Crystal  Symmetry  Method  Calculated band gap E_g [eV]  observed
Mg2GaGe  Amm2  HSE  0.00  -
CuBiS2  I-42d  HSE12s  1.24  CuBiS2 (Pnma): band gap 1.65 eV
Hf2SnGeO8  #21  r²SCAN  3.70  -
FePt3B2  Fmm2  HISS  0.00  -
Pd3CuSn2  P4/mmm  PBEsol+SOC  0.00  -
MgLu2SiO6  #148  HSE  6.97  -
Pb2HgZn3Te6  P3m1  PBEsol0  1.41  -
CsGaC2S6  #148  HSE12s  1.49  -